Computed values

crystal	space group	case	measured	method	remark	surface formation energy [J/m²]
(100)-oriented tetragonal Co$_{3}$W surface	I4/mmm	5.3 Å thick film	-	GGA-PBEsol	-	3.57
(100)-oriented tetragonal Al$_{2}$Cu$_{2}$Ag surface	P4/mbm	3.6 Å thick film	-	PET-MAD-S 1.6 (machine-learned potential)	-	1.13
(100)-oriented monoclinic Sn$_{3}$AuNi surface	P2$_{1}$/c	13.1 Å thick film	-	GGA-PBEsol	-	0.51
(10$\bar{1}$0)-oriented MgZn2-type Ag$_{2}$K surface	-	14.9 Å thick film	-	r2SCAN+D3(BJ)-ATM	doubtful: it includes the strain energy of another functional's geometry	0.47
(010)-oriented monoclinic Al$_{4}$InPAs$_{4}$ surface	Cm	8.1 Å thick film	-	optB86b-vdW	doubtful: it includes the strain energy of another functional's geometry	0.86
(0001)-oriented rhombohedral CuPt$_{2}$ surface	R$\bar{3}$m	13.2 Å thick film	-	r²SCAN	-	1.02
(0001)-oriented rhombohedral Pd$_{6}$Ca$_{2}$Si surface	R$\bar{3}$m	20.2 Å thick film	-	GGA-PBEsol	-	1.39
HfTi2N2	Immm	(010) surface, 6.1 Å film	-	r2SCAN+SOC	doubtful: it includes the strain energy of another functional's geometry	1.95
(11$\bar{2}$0)-oriented hexagonal SnAuHf$_{4}$N$_{2}$ surface	P$\bar{6}$m2	4.8 Å thick film	-	GGA-PBEsol	-	1.86
(100)-oriented orthorhombic In$_{5}$PAs$_{2}$Sb$_{2}$ surface	Imm2	4.4 Å thick film	-	r²SCAN	-	0.43
(010)-oriented monoclinic Al$_{2}$In$_{3}$NP$_{4}$ surface	Cm	5.9 Å thick film	-	HSE	-	0.86
(110)-oriented polar orthorhombic zirconia surface	-	3.6 Å thick film	ZrO2 (amorphous): mean surface energy 0.7 J/m² (surface enthalpy, derived from calorimetric data)	r²SCAN	-	1.21
(110)-oriented tetragonal Al$_{5}$Ni$_{4}$Ru surface	P4/mmm	6.2 Å thick film	-	GAM	doubtful: it includes the strain energy of another functional's geometry	2.28
(010)-oriented monoclinic Ga$_{2}$Ca$_{3}$Ge$_{4}$ surface	C2/m	8.2 Å thick film	-	r²SCAN	-	0.90
(11$\bar{2}$0)-oriented trigonal CuScSe$_{2}$ surface	P3m1	7.8 Å thick film	-	r2SCAN+SOC	doubtful: it includes the strain energy of another functional's geometry	0.56
(001)-oriented monoclinic TiBaS$_{4}$ surface	C2/c	8.3 Å thick film	-	GGA-PBEsol	-	0.33
VSnO4	I41md	(110) surface, 6.9 Å film	-	HSE	doubtful: it includes the strain energy of another functional's geometry	1.12
(100)-oriented orthorhombic MnWTa$_{2}$ surface	Pmma	8.9 Å thick film	-	r2SCAN+rVV10	-	3.41
(001)-oriented orthorhombic NiIr$_{2}$ surface	Pnma	15.8 Å thick film	-	GGA-PBEsol	-	2.77
(11$\bar{2}$0)-oriented trigonal GaRaAs surface	P3m1	6.5 Å thick film	-	HSE	-	0.38
HfTi2SiC4	P3m1	(11-20) surface, 6.7 Å film	-	GGA-PBEsol	-	1.94
TiCo3	R-3m	(0001) surface, 18.4 Å film	-	GGA-PBEsol	-	2.57
(110)-oriented cubic Mn$_{2}$NbHf surface	Fm$\bar{3}$m	4.3 Å thick film	-	r²SCAN	doubtful: it includes the strain energy of another functional's geometry	1.90
(110)-oriented tetragonal Al$_{5}$NiPt$_{2}$Ru$_{2}$ surface	P4/mmm	6.4 Å thick film	-	optPBE-vdW	doubtful: it includes the strain energy of another functional's geometry	1.64
(11$\bar{2}$0)-oriented rhombohedral NiMnF$_{6}$ surface	R$\bar{3}$	12.4 Å thick film	-	r2SCAN+rVV10	doubtful: it includes the strain energy of another functional's geometry	1.29
(110)-oriented tetragonal RhTi$_{2}$ surface	I4/mmm	10.7 Å thick film	-	vdW-DF-cx	doubtful: it includes the strain energy of another functional's geometry	2.60
(010)-oriented monoclinic SbAlTe$_{3}$ surface	P2$_{1}$/m	8.1 Å thick film	-	SCAN	doubtful: it includes the strain energy of another functional's geometry	0.11
(100)-oriented orthorhombic BiIrS surface	Pca2$_{1}$	12.3 Å thick film	-	r2SCAN+rVV10+SOC	doubtful: it includes the strain energy of another functional's geometry	1.23
Ti4Mo	P21/m	(010) surface, 8.7 Å film	-	GGA-PBEsol	-	2.08
(010)-oriented monoclinic Al$_{2}$Ga$_{2}$NP$_{3}$ surface	Cm	5.5 Å thick film	-	r2SCAN+SOC	-	0.96
(110)-oriented cubic Zn$_{2}$AuZr surface	Fm$\bar{3}$m	9.0 Å thick film	-	HSE	doubtful: it includes the strain energy of another functional's geometry	1.08
(010)-oriented orthorhombic AgAuK$_{2}$O$_{4}$ surface	Amm2	10.7 Å thick film	-	DFT-LDA	doubtful: it includes the strain energy of another functional's geometry	0.32